Fr2KYBr6 (space group Fm-3m), neutral K_Fr defect, 40-atom cell, from the pure elements; SOGGA; defect formation energy 0.48 eV
Fe2Mn (space group P-3m1); vdW-DF2; calculated band gap 0.00 eV
Pt2B (space group Fddd), (010) slab, 6.4 Å film; r2SCAN meta-GGA (remark: doubtful); DOS within ~0.2 eV of E_F 0.365 states/eV per atom
Ta2Nb2Mn (space group I4/mmm); r2SCAN meta-GGA; DOS within ~0.4 eV of E_F 0.839 states/eV per atom